First-principles data

(201̄)-oriented S₃Sb₂ surface [C2/m], top layer Sb, then Sb and S, from the bulk band edges | HSE | electron affinity χ: 3.80 eV
SSe₂Zn₃ [Cc], substitutional Cr impurity at the Zn site, Wyckoff position 4a at (0.02, 0.42, 0.01), chemical potentials most favourable to the defect | r²SCAN with HSE06 band edges | ΔH_f (E_F = E_VBM + E_g/2): 0.96 eV
CuAl₀.₃₇₅Ga₀.₆₂₅S₂ [I4̄2d], chemically disordered alloy | r²SCAN | energy of mixing: 0.7 meV/atom | regular-solution interaction parameter: 0.011 eV per shared site | calculated density: 4.07 g/cc | (V − V_Vegard)/V_Vegard: 0.0 %
HfS₃ [Cmcm], H interstitial | r²SCAN+rVV10 with HSE06 band edges (remark: further charges may be stable) | (+1/-1) thermodynamic transition level above the valence band edge: 0.89 eV | (+1/-1) thermodynamic transition level below the conduction band edge: 0.90 eV
CuCr2O4 [I41/amd], (001) surface, ending in half a plane of Cu over Cr2O4, from the bulk band edges | HSE | valence band maximum below the vacuum level: 5.81 eV
h-BN [P6₃/mmc], substitutional Sr impurity at the B site, in the growth environment that most promotes this defect | r²SCAN+rVV10 with HSE06 band edges | ΔH_f (E_F = E_VBM + E_g/2): 5.79 eV
(110)-oriented Ni₂O₄Si spinel surface, top layer a half-occupied layer of NiO₂, then NiSiO₂ | r²SCAN+U | calculated surface bandgap E_g: 2.32 eV
(101̄)-oriented double perovskite Ca₂NiO₆W surface, top layer O, then O, from the bulk band edges | HSE | electron affinity χ: 3.22 eV
(100)-oriented Bi₂OS₂ surface [C2/m], top layer S, then Bi, from the bulk band edges | HSE | valence band maximum below the vacuum level: 5.67 eV
O₃SrTi [Imma], substitutional La impurity at the Sr site | r²SCAN with HSE06 band edges (remark: By its imaginary polar vibration the perfect crystal would distort at 0 K, and these numbers are for the undistorted form) | (+1/0) thermodynamic transition level above the valence band edge: 3.38 eV | donor ionization energy (+1/0): 0.00 eV
(100)-oriented MoO₆Sb₂ surface [P1̄], top layer Sb, then O and O, from the bulk band edges | HSE | valence band maximum below the vacuum level: 5.76 eV
(001)-oriented Cd₂O₇P₂ surface [P1̄], top layer 2 O, then CdO, from the bulk band edges | r²SCAN | electron affinity χ: 4.53 eV
(010)-oriented AgGaSe₃Zn surface [Cm], top layer AgGaSe3Zn, then AgGaSe3Zn | r²SCAN+rVV10 | Δz of surface Ag (positive away from the slab center): -0.60 angstrom | Δz of surface Zn (positive away from the slab center): -0.54 angstrom | Δz of surface Ga (positive away from the slab center): -0.53 angstrom
TcCl3 [C2/m] | HSE | calculated single-layer band gap: 1.09 eV
α-quartz O₂Si [P3₂21], Znᵢ migration, q=0 | HSE | migration energy along [0 0 1]: 0.09 eV
(011)-oriented O₅V₂ surface [Pnma], top layer O, then V | r²SCAN+rVV10 | specific surface energy: 0.37 J m⁻²
(110)-oriented Rh₃Si₂Y surface [Imma], top layer a half-occupied layer of Si, then Rh | r²SCAN | average surface formation energy: 2.17 J m⁻² | average tensile surface stress (τ_11 + τ_22)/2: 1.2 N/m
alpha-Al₂O₃ [R3̄c], complex formed by a substitutional C impurity at the O site and a substitutional Zr impurity at the Al site | PBE0 (remark: C_O–Zr_Al(-2) is lower with its parts further apart; C_O–Zr_Al(-2) has rearranged away from the named sites; the host may rearrange around C_O–Zr_Al(-2)) | (-1/-2) thermodynamic transition level above the valence band edge: 7.83 eV
Se₂Te [R3̄m], Te self-interstitial | HSE (remark: further charges may be stable) | (+4/+3) thermodynamic transition level above the valence band edge: 0.39 eV | (+4/+3) thermodynamic transition level below the conduction band edge: 0.02 eV | (+3/+2) thermodynamic transition level above the valence band edge: 0.41 eV | (+3/+2) thermodynamic transition level below the conduction band edge: 0.00 eV | (+2/+1) thermodynamic transition level above the valence band edge: 0.41 eV | (+2/+1) thermodynamic transition level below the conduction band edge: 0.00 eV
(001)-oriented C₂SiTa₄ surface [Cmcm], top layer a half-occupied layer of TaSi, then Ta | r²SCAN | Δz of surface Si (positive away from the slab center): -0.11 angstrom | Δz of surface Ta (positive away from the slab center): -0.25 angstrom
BiO₂ [C2/c], O diffusion via vacancies, ion charge: -2, path: the easiest that leads in all three directions | r²SCAN on a learned potential's paths | migration energy for three-dimensional diffusion: 1.04 eV
(111)-oriented double perovskite Ba₂CaO₆Te surface, top layer a half-occupied layer of Ca, then Ba, from the bulk band edges | HSE | valence band maximum below the vacuum level: 4.18 eV
(001)-oriented CsO₂PS surface [P1̄], top layer S, then Cs, from the bulk band edges | HSE | electron affinity χ: 0.74 eV
Ba₂In₆PdRh [Immm] | r²SCAN | volume per atom: 28.1 A^3/atom
Cd₃HgSe₄ [Pmn2₁], vacancy on the Hg sublattice | r²SCAN+rVV10 with HSE06 band edges (remark: further charges may be stable) | (-1/-2) thermodynamic transition level above the valence band edge: 0.65 eV | (-1/-2) thermodynamic transition level below the conduction band edge: 0.49 eV
F₇SrTa [P2₁/m], F self-interstitial, in the growth environment that most promotes this defect | r²SCAN with HSE06 band edges (remark: further charges may be stable) | energy of formation for net charge +1 with the electron chemical potential at the VBM: 1.07 eV | energy of formation for net charge 0 with the electron chemical potential at the VBM: 1.03 eV | energy of formation for net charge -1 with the electron chemical potential at the VBM: 4.19 eV
β1-AlCu₃ [Fm3̄m], iridium dissolved at low concentration | r²SCAN (remark: it replaces Cu; with a chemical potential of -0.06 eV for the replaced atom) | E_sol relative to the pure solute element: -0.76 eV
2H-WS2 [P63/mmc], interstitial H next to interstitial H | HSE | binding energy of the complex (p-type limit, E_F = E_v, > 0 is attractive): 0.77 eV | binding energy of the complex (E_F = E_v + E_g/2, > 0 is attractive): 2.27 eV | binding energy of the complex (n-type limit, E_F = E_c, > 0 is attractive): 2.15 eV | binding energy of the complex (neutral defects, > 0 is attractive): 2.81 eV
GaAl4P5 [Imm2], Si on Ga's site | HSE | (+1/0) thermodynamic transition level above the valence band edge: 2.23 eV | donor ionization energy (+1/0): 0.05 eV
GaP, complex formed by a substitutional Cd impurity at the Ga site and a vacancy on the Ga sublattice | HSE (remark: Cd_Ga–v_Ga(0) can rearrange into a lower defect; the host may rearrange around Cd_Ga–v_Ga(0); Cd_Ga–v_Ga can rearrange into a lower defect; v_Ga can rearrange into a lower defect) | binding energy of the complex (Cd_Ga[-1] + V_Ga[0] + h⁺ → (Cd_Ga–V_Ga)[0], > 0 is attractive): 1.88 eV
MnAl2 [Cmcm], (001) surface, ending in MnAl2 over MnAl2 | r²SCAN | Mn magnetic moment (topmost sites, within atomic spheres): 3.58 Bohr magnetons
monoclinic O₂Zr, substitutional Ag impurity at the Zr site | DD-RSH-CAM | (+1/0) thermodynamic transition level above the valence band edge: 0.68 eV | donor ionization energy (+1/0): 5.60 eV | acceptor ionization energy (0/-1): 1.51 eV | (0/-1) thermodynamic transition level below the conduction band edge: 4.76 eV | (-1/-2) thermodynamic transition level above the valence band edge: 2.31 eV | (-1/-2) thermodynamic transition level below the conduction band edge: 3.96 eV